- NbV2S in Cmcm: r²SCAN absorptive part of the interband relative permittivity at 0.5 eV 96, absorptive part of the interband relative permittivity at 0.75 eV 59, absorptive part of the interband relative permittivity at 1 eV 55, absorptive part of the interband relative permittivity at 1.25 eV 40, absorptive part of the interband relative permittivity at 1.5 eV 31, absorptive part of the interband relative permittivity at 2 eV 26
- CuNi3Se6 in R3: r²SCAN absorptive part of the interband relative permittivity at 3 eV 8.5, absorptive part of the interband relative permittivity at 5 eV 3.7